Relaxed structures from a DFT study of interstitial Pd in B4C (Cm)

They can include metastable forms and reference structures, such as a clean host or a free molecule. Learned potentials proposed many of the starting structures, and made any amorphous part.

A periodic cell (B252C63Pd, charge -1, net moment 1 μB), relaxed in r2SCAN:
316
Lattice="1.4589 0 13.2618 -10.6971 -8.391 -4.4211 10.6971 -8.391 4.4211" pbc="T T T"
B -8.349 -9.079 -3.087
B -8.385 -7.371 -3.061
B -5.233 -9.701 -2.102
B -5.358 -7.024 -2.144
B -4.438 -11.188 -1.626
B -8.948 -8.328 -1.602
B -4.5 -5.591 -1.637
B -6.222 -11.188 -1.476
B -6.291 -5.591 -1.522
B -6.602 -8.625 -1.304
C -5.147 -8.355 -1.296
B -2.233 -5.601 -0.853
B -2.19 -11.187 -0.837
C -7.858 -8.407 -0.44
C -3.517 -11.188 -0.314
C -3.563 -5.594 -0.334
C -2.64 -13.985 -0.012
B -4.377 -8.369 0.025
C -2.64 -8.39 -0.012
B -0.05 -5.622 -0.011
C -2.655 -2.797 -0.033
B 0.824 -15.306 0.517
B -3.498 -12.556 0.535
B 0.866 -12.616 0.518
B -3.499 -9.82 0.535
B 0.866 -9.759 0.518
B -7.86 -9.733 0.481
B -7.829 -7.071 0.461
B 0.823 -7.069 0.518
B -3.504 -6.952 0.539
B -3.517 -4.232 0.52
B 0.794 -4.186 0.5
B 0.794 -1.407 0.5
B -2.011 -14.879 1.35
B 2.379 -12.087 1.339
B -6.366 -10.283 1.343
B 2.379 -10.289 1.34
B -2.011 -7.497 1.35
B -6.363 -6.501 1.327
B 2.348 -4.906 1.334
B -2.014 -3.698 1.339
B -2.015 -1.895 1.339
B -0.611 -15.847 1.426
B -1.995 -13.087 1.354
B -0.576 -12.096 1.431
B -0.576 -10.28 1.431
B -4.948 -9.296 1.436
B -1.995 -9.288 1.354
B -4.948 -7.48 1.442
B 2.312 -6.613 1.36
B -0.611 -6.529 1.426
B -0.613 -4.707 1.428
B -0.612 -0.886 1.429
Pd 2.583 -2.797 1.482
B -7.797 -7.03 2.241
B 0.878 -15.315 2.278
B -3.433 -12.564 2.279
B 0.939 -12.601 2.268
B 5.324 -12.558 2.269
B -7.804 -9.76 2.252
B -3.433 -9.811 2.28
B 0.939 -9.774 2.268
B 5.325 -9.817 2.269
B 0.877 -7.06 2.278
B -3.436 -6.968 2.282
B 5.338 -6.961 2.277
B 5.464 -4.283 2.32
B -3.446 -4.219 2.269
B 0.883 -4.229 2.284
B 0.884 -1.364 2.283
B -2.561 -13.985 2.798
B 1.817 -11.188 2.786
B -2.561 -8.39 2.798
B 6.197 -8.393 2.785
B 1.749 -5.657 2.819
B -2.575 -2.797 2.783
B 0.018 -11.188 2.898
B -4.356 -8.392 2.91
B 4.406 -8.394 2.9
B -0.023 -5.629 2.907
C 1.057 -13.955 3.108
C -3.309 -11.188 3.104
C 5.448 -11.188 3.096
C -7.671 -8.393 3.091
C 1.057 -8.42 3.108
C -3.309 -5.59 3.101
C 5.55 -5.63 3.125
B 4.096 -5.361 3.118
C 1.037 -2.796 3.135
B -0.28 -13.968 3.59
B -4.655 -11.187 3.57
B 4.104 -11.188 3.569
B -9.016 -8.393 3.557
B -0.28 -8.406 3.59
B 8.464 -8.383 3.568
B -4.655 -5.601 3.565
B -0.302 -2.796 3.594
C 2.838 -5.578 3.981
C -1.619 -13.984 4.091
C -5.991 -11.188 4.084
C 2.766 -11.188 4.075
C -1.619 -8.391 4.091
C 7.134 -8.391 4.087
C -5.991 -5.597 4.073
C -1.641 -2.797 4.08
B 1.958 -13.997 4.407
C 3.688 -13.992 4.382
B -2.442 -11.188 4.425
C -0.707 -11.188 4.393
B 6.311 -11.188 4.418
B -6.81 -8.395 4.418
C -5.078 -8.392 4.401
B 1.958 -8.378 4.407
C 3.687 -8.384 4.382
B 10.647 -8.362 4.41
B -2.449 -5.595 4.425
C -0.724 -5.602 4.393
B 6.32 -5.616 4.446
B 1.955 -2.796 4.433
C 3.715 -2.797 4.412
B -1.567 -12.622 4.948
B 2.818 -12.555 4.935
B -1.567 -9.753 4.948
B 2.818 -9.821 4.935
B 7.18 -9.752 4.941
B -5.939 -6.956 4.941
B -1.57 -7.031 4.948
B 2.868 -6.915 4.883
B 2.836 -4.252 4.903
B -1.573 -4.16 4.942
B -5.941 -9.831 4.954
B 7.193 -7.033 4.96
B 4.334 -7.483 5.748
B -0.05 -15.887 5.751
B 1.393 -14.918 5.82
B 1.376 -13.089 5.841
B 4.324 -13.09 5.754
B -0.049 -12.091 5.758
B 5.738 -12.096 5.848
B -0.05 -10.284 5.758
B 5.738 -10.28 5.848
B -4.434 -9.29 5.774
B 1.377 -9.286 5.841
B 4.325 -9.285 5.754
B -7.382 -7.483 5.847
B -4.434 -7.49 5.768
B 1.392 -7.458 5.82
B -0.05 -6.489 5.751
B -0.053 -4.689 5.75
B 1.384 -3.712 5.835
B 4.331 -3.702 5.764
B 1.384 -1.882 5.836
B -0.053 -0.904 5.751
B -3.009 -12.097 5.86
B -3.01 -10.278 5.86
B -7.385 -9.301 5.855
B -3.01 -6.504 5.858
B 5.75 -6.505 5.863
B -3.01 -4.686 5.855
B 5.749 -4.689 5.857
B -1.486 -12.608 6.694
B 2.89 -12.569 6.681
B -5.87 -9.815 6.711
B -1.487 -9.766 6.694
B 2.891 -9.807 6.682
B 7.251 -9.765 6.69
B -5.871 -6.965 6.692
B -1.482 -7.015 6.69
B 2.9 -6.954 6.662
B 7.261 -7.016 6.703
B -1.489 -4.17 6.686
B 2.893 -4.224 6.674
B 3.763 -13.993 7.195
B -0.61 -11.187 7.207
B -4.995 -8.386 7.217
B 3.763 -8.382 7.195
B -0.61 -5.591 7.2
B 3.761 -2.797 7.204
B 1.974 -13.999 7.303
B -2.417 -11.188 7.326
B 6.331 -11.188 7.317
B -6.8 -8.379 7.323
B 1.974 -8.377 7.303
B 10.674 -8.355 7.328
B -2.409 -5.592 7.322
B 6.341 -5.592 7.331
B 1.97 -2.797 7.307
C -1.342 -13.984 7.511
C -5.733 -11.188 7.541
C 3.023 -11.188 7.506
C -1.341 -8.39 7.511
C 7.388 -8.394 7.522
C -5.742 -5.59 7.521
C 3.026 -5.592 7.512
C -1.361 -2.797 7.508
B 1.68 -11.187 7.976
B -2.681 -8.37 7.991
B 6.042 -8.383 7.986
B 1.681 -5.59 7.978
C 0.345 -11.188 8.49
C -4.018 -8.36 8.481
C 4.706 -8.387 8.494
C 0.342 -5.592 8.487
B -0.473 -13.985 8.829
C 1.256 -13.992 8.801
C -3.143 -11.188 8.831
B 3.887 -11.188 8.832
C 5.619 -11.188 8.812
B -0.473 -8.39 8.829
C 1.256 -8.383 8.801
B 8.249 -8.389 8.846
C 9.973 -8.383 8.814
C -7.555 -8.344 8.804
B -4.866 -5.588 8.84
C -3.13 -5.584 8.812
B 3.887 -5.59 8.839
C 5.619 -5.592 8.822
B -0.49 -2.797 8.826
C 1.243 -2.797 8.8
B -4.866 -11.188 8.874
B 0.383 -4.232 9.349
B 0.383 -1.361 9.349
B 0.39 -15.423 9.352
B -3.919 -12.649 9.362
B 0.402 -12.551 9.35
B 4.759 -12.626 9.358
B 0.402 -9.825 9.351
B 9.124 -9.825 9.363
B -3.918 -9.727 9.361
B 4.759 -9.749 9.358
B -3.988 -7.019 9.363
B 0.39 -6.953 9.352
B 4.758 -7.029 9.363
B 9.127 -6.953 9.37
B -3.988 -4.152 9.36
B 4.756 -4.154 9.375
B 1.897 -14.887 10.175
B 1.902 -13.089 10.171
B -2.42 -12.081 10.176
B 6.266 -12.088 10.182
B -2.42 -10.294 10.175
B 6.266 -10.287 10.182
B 1.903 -9.287 10.171
B 1.897 -7.489 10.175
B -2.479 -6.487 10.172
B 6.263 -6.494 10.189
B -2.482 -4.687 10.175
B 6.262 -4.694 10.195
B 1.889 -3.696 10.174
B 1.889 -1.897 10.174
B -1.055 -14.891 10.259
B -1.032 -13.075 10.259
B 3.318 -12.097 10.265
B 3.318 -10.279 10.265
B -1.031 -9.3 10.258
B 7.687 -9.298 10.276
B -1.055 -7.484 10.258
B 7.687 -7.48 10.279
B -5.441 -6.478 10.283
B 3.315 -6.502 10.268
B 3.312 -4.683 10.276
B -1.064 -3.704 10.256
B -1.064 -1.889 10.256
B -5.285 -9.739 10.42
B 0.453 -15.402 11.099
B 0.469 -12.562 11.099
B 4.829 -12.61 11.11
B 0.469 -9.812 11.099
B 4.829 -9.765 11.109
B 9.208 -9.814 11.107
B 0.454 -6.973 11.099
B 4.827 -7.019 11.114
B 9.215 -6.969 11.111
B 0.445 -4.221 11.096
B 4.827 -4.169 11.132
B 0.445 -1.372 11.095
B 1.331 -13.98 11.615
B 5.704 -11.188 11.627
B 1.331 -8.395 11.615
B 10.087 -8.393 11.621
B 5.702 -5.598 11.638
B 1.31 -2.796 11.599
B -0.463 -13.983 11.74
B 3.907 -11.188 11.738
B -0.463 -8.392 11.74
B 8.288 -8.393 11.743
B 3.897 -5.605 11.744
B -0.477 -2.797 11.726
C 0.601 -11.187 11.921
C 4.954 -8.394 11.942
C 0.563 -5.599 11.919
B 3.611 -13.979 12.416
B 7.995 -11.188 12.409
B 3.61 -8.396 12.416
B 8.015 -5.614 12.411
B 3.642 -2.797 12.562
C 2.265 -13.965 12.908
C 6.656 -11.188 12.913
C 2.265 -8.41 12.908
C 11.039 -8.392 12.908
C 6.678 -5.625 12.902
C 2.222 -2.797 12.883
C 3.187 -11.188 13.233
C 7.567 -8.4 13.233
C 3.143 -5.641 13.225
B 1.452 -11.188 13.256
B 5.831 -8.397 13.261
B 6.709 -9.833 13.781
B 6.708 -6.966 13.784
B 8.215 -9.297 14.596
B 8.217 -7.496 14.593
B 5.27 -13.063 14.693
B 5.27 -9.313 14.693
B 5.255 -7.507 14.704
B 5.412 -4.246 14.843
C 11.26 -8.384 16.34

A periodic cell (B252C63Pd, charge -3, net moment 1 μB), relaxed in r2SCAN:
316
Lattice="1.4589 0 13.2618 -10.6971 -8.391 -4.4211 10.6971 -8.391 4.4211" pbc="T T T"
B -8.32 -7.522 -3.056
B -8.338 -9.334 -3.036
B -5.371 -9.773 -2.154
B -5.371 -7.02 -2.142
B -4.492 -11.192 -1.638
B -8.892 -8.427 -1.608
B -4.49 -5.595 -1.626
B -6.291 -11.198 -1.522
B -6.292 -5.599 -1.504
C -5.248 -8.402 -1.329
B -2.203 -11.182 -0.84
B -6.587 -8.394 -0.838
B -2.181 -5.58 -0.821
C -3.545 -11.198 -0.349
C -7.923 -8.39 -0.329
C -3.534 -5.587 -0.342
C -2.678 -2.753 -0.056
C -2.635 -13.986 -0.023
B 0.003 -11.198 0.008
B -4.371 -8.408 -0.013
C -2.634 -8.41 -0.041
B 0.001 -0.016 0.025
B 0.948 -7.053 0.443
B 0.872 -15.364 0.545
B -3.497 -12.55 0.519
B 0.874 -12.637 0.534
B -7.874 -9.758 0.524
B -3.496 -9.838 0.515
B 0.874 -9.766 0.53
B -7.869 -7.03 0.539
B -3.482 -6.973 0.508
B -3.525 -4.207 0.503
B 0.931 -4.154 0.507
B 0.859 -1.462 0.562
B 2.469 -6.504 1.249
B -0.537 -4.619 1.212
B -1.989 -14.889 1.348
B -1.989 -13.088 1.342
B -6.363 -10.292 1.336
B 2.378 -10.294 1.347
B -1.984 -9.31 1.338
B -1.955 -7.52 1.328
B 2.44 -4.692 1.296
B -1.995 -3.644 1.254
B -2.014 -1.876 1.343
B -0.57 -15.886 1.449
B -0.568 -12.105 1.436
B 2.382 -12.099 1.351
B -0.566 -10.292 1.438
B -4.941 -9.316 1.416
B -4.943 -7.51 1.411
B -6.349 -6.495 1.357
B -0.474 -6.538 1.37
B -0.584 -0.92 1.455
B 1.107 -7.13 2.149
B -3.443 -7.009 2.232
B -3.492 -4.188 2.23
B 0.944 -15.383 2.292
B -3.427 -12.562 2.267
B 0.946 -12.621 2.281
B 5.317 -12.565 2.28
B -7.788 -9.753 2.275
B -3.427 -9.818 2.265
B 0.94 -9.773 2.292
B 5.324 -9.806 2.26
B -7.787 -7.008 2.288
B 5.34 -6.968 2.258
B 1.008 -4.211 2.269
B 5.34 -4.221 2.261
B 0.887 -1.501 2.345
B 1.97 -5.626 2.712
B -2.553 -13.982 2.787
B 1.82 -11.198 2.79
B -2.53 -8.412 2.796
B 6.203 -8.386 2.779
B -2.577 -2.75 2.805
B 0.023 -11.188 2.906
B -4.348 -8.399 2.889
B 4.405 -8.385 2.891
C -3.489 -5.625 2.949
B 0.356 -5.866 2.974
Pd -1.413 -5.026 3.043
C 1.082 -14 3.11
C -3.294 -11.196 3.095
C 5.431 -11.176 3.082
C -7.662 -8.384 3.11
C 1.052 -8.433 3.069
C 5.48 -5.595 3.079
C 0.968 -2.884 3.173
B -0.263 -13.984 3.578
B -4.633 -11.172 3.571
B 4.095 -11.185 3.579
B -9.011 -8.391 3.566
B 8.488 -8.395 3.587
B 4.153 -5.594 3.596
B -0.25 -7.962 3.737
B -4.581 -5.57 3.823
B -0.364 -3.295 3.872
C -1.604 -13.975 4.076
C -5.969 -11.177 4.082
C 2.763 -11.193 4.09
C -1.656 -8.45 4.106
C 7.143 -8.374 4.072
C 2.823 -5.599 4.092
C -1.704 -2.676 4.131
C -6 -5.584 4.15
C -0.211 -6.505 4.252
B 1.95 -13.989 4.433
C 3.683 -13.988 4.41
B -2.429 -11.2 4.426
C -0.694 -11.19 4.398
B 6.294 -11.162 4.404
B -6.803 -8.387 4.438
C -5.073 -8.386 4.408
B 1.925 -8.392 4.391
C 3.678 -8.389 4.389
B 6.331 -5.593 4.414
B 1.922 -2.807 4.422
C 3.671 -2.801 4.394
B -2.79 -5.6 4.525
B -1.551 -12.622 4.945
B -1.57 -9.761 4.925
B 2.812 -9.817 4.939
B 7.174 -9.732 4.933
B -1.701 -7.049 4.907
B 2.82 -6.968 4.942
B 7.199 -7.025 4.943
B 2.821 -12.552 4.956
B -5.93 -9.822 4.954
B -5.951 -6.948 4.984
B 2.8 -4.23 4.952
B -1.652 -4.03 5.012
B -0.044 -15.864 5.771
B 4.334 -13.083 5.773
B -0.043 -12.087 5.765
B 5.72 -12.061 5.827
B -0.051 -10.285 5.757
B 5.732 -10.259 5.833
B -4.426 -9.296 5.779
B 4.326 -9.286 5.755
B -4.443 -7.504 5.814
B 4.335 -7.494 5.761
B 5.755 -6.501 5.847
B 0.023 -6.405 5.793
B 5.751 -4.684 5.846
B -0.104 -4.514 5.823
B 4.323 -3.697 5.764
B -0.049 -0.88 5.768
B 1.386 -14.888 5.868
B 1.382 -13.078 5.865
B -2.994 -12.105 5.856
B -3 -10.292 5.859
B -7.378 -9.306 5.866
B 1.374 -9.293 5.852
B -7.384 -7.495 5.879
B 1.392 -7.478 5.915
B -3.049 -6.509 5.93
B -3.081 -4.632 5.906
B 1.368 -3.656 5.911
B 1.388 -1.862 5.864
B -1.478 -12.608 6.695
B 2.904 -12.566 6.705
B -5.864 -9.821 6.704
B -1.482 -9.764 6.684
B 2.898 -9.814 6.69
B 7.242 -9.747 6.687
B -5.878 -6.979 6.725
B -1.49 -7.002 6.672
B 2.917 -6.976 6.695
B 7.267 -7.01 6.692
B 2.894 -4.211 6.7
B -1.533 -4.115 6.744
B 3.804 -13.982 7.24
B -0.607 -11.186 7.205
B -5 -8.403 7.236
B 3.786 -8.398 7.207
B -0.629 -5.539 7.183
B 3.781 -2.789 7.212
B 1.99 -13.983 7.337
B -2.398 -11.185 7.321
B 6.323 -11.18 7.313
B 1.995 -8.402 7.327
B 10.71 -8.415 7.347
B -2.44 -5.566 7.344
B 6.347 -5.589 7.313
B 1.992 -2.774 7.339
B -6.792 -8.41 7.352
C -1.331 -13.972 7.53
C -5.717 -11.199 7.519
C 3.024 -11.187 7.523
C -1.347 -8.393 7.513
C 7.395 -8.372 7.523
C -5.746 -5.59 7.54
C 3.017 -5.595 7.515
C -1.368 -2.72 7.562
B 1.645 -5.603 7.92
B 1.677 -11.181 7.981
B -2.693 -8.353 7.959
B 6.057 -8.397 7.998
C 0.343 -11.193 8.499
C -4.026 -8.39 8.505
C 4.721 -8.394 8.506
C 0.329 -5.584 8.489
B -0.469 -13.983 8.849
C 1.263 -13.984 8.829
B -4.842 -11.189 8.835
C -3.113 -11.184 8.811
C 5.606 -11.18 8.831
C -7.512 -8.415 8.846
B -0.485 -8.394 8.826
C 1.255 -8.394 8.807
C 9.998 -8.37 8.833
C -3.138 -5.59 8.832
B 3.885 -5.588 8.832
C 5.625 -5.587 8.802
B -0.481 -2.774 8.848
C 1.255 -2.785 8.822
B 3.879 -11.181 8.856
B 8.259 -8.356 8.856
B -4.871 -5.599 8.857
B 0.388 -6.953 9.343
B 0.401 -15.419 9.373
B -3.965 -12.623 9.352
B 4.727 -12.616 9.404
B 0.398 -12.548 9.371
B 0.39 -9.828 9.355
B 9.125 -9.77 9.37
B -3.98 -9.748 9.362
B 4.758 -9.748 9.374
B -3.991 -7.032 9.373
B 4.77 -7.024 9.353
B 9.145 -6.934 9.37
B -4.004 -4.162 9.377
B 0.388 -4.228 9.354
B 4.771 -4.152 9.354
B 0.397 -1.35 9.371
B 1.902 -14.886 10.201
B 1.898 -13.082 10.201
B -2.465 -12.086 10.18
B 6.232 -12.054 10.229
B -2.472 -10.288 10.178
B 6.261 -10.266 10.206
B 1.892 -9.288 10.172
B 1.898 -7.492 10.171
B -2.479 -6.493 10.187
B 6.279 -6.48 10.172
B -2.484 -4.69 10.19
B 6.28 -4.69 10.173
B 1.897 -3.693 10.183
B 1.898 -1.895 10.192
B -1.044 -14.894 10.276
B -1.046 -13.077 10.277
B 3.302 -12.076 10.297
B -5.427 -10.292 10.273
B 3.308 -10.265 10.281
B -1.051 -9.302 10.263
B 7.69 -9.259 10.295
B -1.053 -7.486 10.261
B 7.701 -7.45 10.282
B -5.436 -6.518 10.29
B 3.327 -6.501 10.261
B 3.327 -4.678 10.262
B -1.055 -3.696 10.268
B -1.046 -1.878 10.278
B 0.465 -15.409 11.125
B 0.463 -12.564 11.121
B 4.812 -12.593 11.14
B 0.463 -9.817 11.103
B 9.211 -9.775 11.122
B 4.821 -9.75 11.124
B 0.461 -6.975 11.09
B 4.851 -7.009 11.097
B 9.22 -6.945 11.119
B 0.458 -4.219 11.106
B 4.849 -4.168 11.099
B 0.466 -1.371 11.121
B 1.337 -13.988 11.644
B 1.338 -8.399 11.612
B 10.092 -8.368 11.635
B 5.724 -5.589 11.614
B 1.336 -2.798 11.635
B -0.457 -13.986 11.748
B 5.682 -11.168 11.656
B -0.456 -8.398 11.73
B 8.3 -8.366 11.748
B 3.939 -5.587 11.713
B -0.467 -2.785 11.738
B 3.897 -11.174 11.762
C 0.596 -11.188 11.941
C 4.989 -8.37 11.935
C 0.603 -5.609 11.906
B 3.614 -13.992 12.443
B 7.987 -11.216 12.409
B 3.642 -8.411 12.393
B 8.016 -5.586 12.396
B 3.637 -2.787 12.415
C 2.275 -14.003 12.94
C 6.647 -11.196 12.931
C 2.303 -8.436 12.877
C 11.047 -8.38 12.925
C 6.678 -5.593 12.903
C 2.3 -2.784 12.91
C 3.189 -11.198 13.247
B 5.866 -8.391 13.247
C 7.592 -8.39 13.233
B 1.508 -5.62 13.207
C 3.254 -5.603 13.184
B 6.719 -9.833 13.779
B 6.74 -6.957 13.769
B 8.229 -9.29 14.6
B 8.235 -7.493 14.6
B 5.258 -13.089 14.71
B 5.273 -9.296 14.68
B 5.31 -7.484 14.659
B 5.296 -3.711 14.674
C 11.291 -8.392 16.377

A periodic cell (B96C24Pd, charge +2), relaxed in r2SCAN with forces of up to 0.25 eV/Å left:
121
Lattice="-4.8622 0 8.8409 -8.7521 -5.594 -0.0004 8.7521 -5.594 0.0004" pbc="T T T"
C -2.672 -8.417 0.009
B -0.006 -5.617 0.047
B -4.379 -2.82 0.022
B 4.368 -2.808 0.034
B -0.009 -0.021 0.003
B 0.854 -9.769 0.526
B 0.873 -7.056 0.526
B 0.876 -4.176 0.529
B 0.859 -1.454 0.527
B -3.531 -6.969 0.562
B 5.241 -6.977 0.55
B -3.521 -4.253 0.55
B 5.237 -4.248 0.56
B -6.39 -6.51 1.342
B 2.388 -6.521 1.346
B -6.388 -4.709 1.34
B 2.386 -4.716 1.35
B -0.594 -10.295 1.434
B -2.01 -9.303 1.369
B -2.006 -7.502 1.368
B 3.802 -7.502 1.446
B -1.998 -3.724 1.36
B -2.004 -1.923 1.354
B -0.59 -0.928 1.435
B -4.97 -7.496 1.46
B -0.566 -6.526 1.462
B -0.567 -4.706 1.456
B -4.961 -3.723 1.455
B 3.795 -3.722 1.453
B 0.921 -9.78 2.269
B -3.447 -6.98 2.305
B 0.954 -7.042 2.272
B -3.435 -4.239 2.289
B 0.952 -4.196 2.269
B 5.311 -4.236 2.298
B -3.436 -1.393 2.289
B 0.925 -1.442 2.265
B -2.572 -8.401 2.818
B -6.979 -5.611 2.756
B 1.834 -5.621 2.785
B -2.564 -2.814 2.804
B -4.376 -8.417 2.917
B -8.756 -5.612 2.905
B 0.068 -5.615 2.905
B -4.358 -2.814 2.914
C 1.077 -8.41 3.099
C -3.273 -5.599 3.123
C 5.449 -5.613 3.108
C 1.06 -2.827 3.077
B -0.286 -2.773 3.524
B -0.272 -8.434 3.553
B -4.628 -5.635 3.617
B 4.104 -5.625 3.565
C -6.044 -5.616 4.012
C -1.601 -8.411 4.093
C 2.765 -5.633 4.082
C -1.599 -2.784 4.081
C -5.146 -8.47 4.382
B 1.918 -8.397 4.426
C -9.467 -5.605 4.407
B -2.298 -5.588 4.369
C -0.612 -5.603 4.388
B 1.864 -2.86 4.414
C -5.08 -2.808 4.399
B -2.444 -0.014 4.427
B -1.464 -7.056 4.935
B -6.091 -7.003 4.91
B 2.813 -6.975 4.948
B 2.782 -4.291 4.938
B -6 -4.249 4.914
B -1.469 -4.13 4.929
B -1.566 -9.765 4.96
B -1.574 -1.444 4.956
B -4.624 -7.725 5.742
B -4.371 -3.582 5.748
B -4.456 -9.386 5.791
B -8.842 -6.511 5.783
B 0.011 -6.507 5.78
B -8.818 -4.716 5.784
B -0.013 -4.729 5.765
B -4.439 -1.868 5.784
B -3.007 -10.304 5.864
B -7.46 -7.534 5.864
B 1.395 -7.501 5.862
B -2.696 -6.4 5.882
Pd -4.546 -5.743 5.891
B -2.817 -4.614 5.86
B -7.4 -3.719 5.865
B 1.365 -3.739 5.865
B -3.011 -0.914 5.864
B -1.504 -9.777 6.709
B -1.39 -7.042 6.729
B 2.882 -6.985 6.708
B 2.85 -4.282 6.713
B -1.399 -4.147 6.735
B -1.509 -1.432 6.71
B -6.016 -7.055 6.762
B -5.933 -4.215 6.76
B -5.046 -8.469 7.247
B -9.399 -5.608 7.228
B -0.522 -5.6 7.244
B -4.987 -2.797 7.229
B -11.185 -5.609 7.335
B -6.801 -2.796 7.349
B -6.853 -8.463 7.361
B -2.282 -5.576 7.39
C -1.359 -8.406 7.543
C 3.011 -5.633 7.528
C -1.343 -2.792 7.548
C -5.831 -5.609 7.647
B -2.708 -8.427 8.017
B -2.689 -2.793 8.027
B -7.17 -5.629 8.103
B 1.697 -5.627 8.066
C -4.06 -8.41 8.493
C -8.508 -5.613 8.543
C -4.039 -2.815 8.507
C 0.361 -5.607 8.555
C -11.9 -5.608 8.818
C -3.107 -5.604 8.826
C -7.515 -2.813 8.833
